Computed values

formula; system; method; √⟨r²⟩ of the orbital emptied upon vertical ionization [Å]
gaseous SiF2(NiPr2); name: (diisopropylamido)difluorosilicon; ωB97M-V//ωB97X-D3(BJ); 1.8
gaseous Al(NEtMe)2; name: bis(ethylmethylamido)aluminium; ωB97M-V//ωB97X-D3(BJ); 1.8
gaseous Ir(CO)3; name: tricarbonyliridium; ωB97M-V//ωB97X-D3(BJ); 1.8
gaseous SiMe2(OSiMe3); name: dimethyl(trimethylsiloxo)silicon; ωB97M-V//ωB97X-D3(BJ); 1.8
gaseous BCl2(AsH3); name: (arsine)dichloroboron; ωB97M-V//ωB97X-D3(BJ); 2.0